At the HSE06+D3(BJ) level, a neutral Te vacancy defect (VTe) (next to 3 Zr) in Zr3TaTe8 in R-3m (24-atom supercell) shows a DOS near E_F (about ±0.4 eV) of 0.429 states/eV per atom. According to DFT-LDA, Ba8Mg4AsO11 in C2 (remark: doubtful: the moment doesn't fit the electron count, so bands are partly filled on this k-mesh) has a calculated widest DOS gap near the Fermi level E_F of 1.276 eV and a calculated HOMO-LUMO gap of 0.000 eV. At the HSE06 hybrid DFT level, AuCu4 in Immm (remark: doubtful: it includes the strain energy of another functional's geometry) shows a formation energy from the elements of 0.0 eV/atom. According to DFT (PBEsol), Al2InGaTeSeS2 in Pm has a hole effective mass (harmonic mean over directions) of 0.721 mₑ, a polycrystalline shear modulus in the Voigt-Reuss-Hill approximation of 10.16 GPa, a Hill-averaged Young's modulus of 27.13 GPa, a maximum phonon frequency at Γ (simulation cell) of 399.2 cm^-1, a Voigt-Reuss-Hill Poisson ratio ν_VRH of 0.336 and a polycrystalline P-wave velocity of 3.232 km/s. At the HSE06 hybrid DFT level, SrMg2Ag9 in C2/m shows a DOS near E_F (about ±0.4 eV) of 0.275 states/eV per atom. According to HISS, the SrSn5Te6(010) surface in C2/m (20.2 Å thick layer) has a valence band maximum below the vacuum level of 5.1 eV. At the r2SCAN meta-GGA level, W substituting for Ta in TaNi6Ga in P4/mmm (1 in 4) shows an energy of substitution of 1.3 eV. At the HISS level, InGaAl2Sb4 in P-42m shows a DOS near E_F (about ±0.4 eV) of 0.328 states/eV per atom.